We ran DFT-r2SCAN on tetragonal Nb3Cr3C4 in #99 (at p = 2.5 GPa) and found that its density of states within about 0.2 eV of the Fermi level is 0.528 states/eV per atom, its spin polarisation near the Fermi level is 37.35 % and its largest spin moment on one atom is 3.118 μB.

We ran DFT-PBE on orthorhombic TiTa2NbC4 in #65 (shear strain of +6.75% between the [100] and [001] directions) and found that its density of states within about 0.2 eV of the Fermi level is 0.338 states/eV per atom.

When hexagonal MoNbN2 in #187 (-0.8% [0001] uniaxial strain) is calculated with revPBE, the density of states within about 0.2 eV of the Fermi level is 0.460 states/eV per atom and the mean Fermi velocity is 3.933 10⁵ m/s.

When ZrV2N3 in I4/mmm (on the lattice of ZrTi2N3) is calculated with rSCAN, the density of states within about 0.2 eV of the Fermi level is 0.664 states/eV per atom.

We ran DFT-PBE on hexagonal ZrMoCS in #187 and found that its density of states within about 0.2 eV of the Fermi level is 0.504 states/eV per atom.

When hexagonal Co2AlCu in #187 (fixed Co2NiCu cell) is calculated with DFT (LDA), the density of states within about 0.2 eV of the Fermi level is 1.187 states/eV per atom, the mean Fermi velocity is 2.390 10⁵ m/s, the spin polarisation near the Fermi level is -32.61 % and the largest spin moment on one atom is 0.381 μB.

We ran PBE+U on tetragonal Sr2SnNbO6 in #123 and found that its density of states within about 0.2 eV of the Fermi level is 0.302 states/eV per atom.

We ran PBE+D3 on tetragonal In2BiF in #129 (biaxial ε∥ = -0.8%, (001) plane) and found that its density of states within about 0.2 eV of the Fermi level is 0.259 states/eV per atom.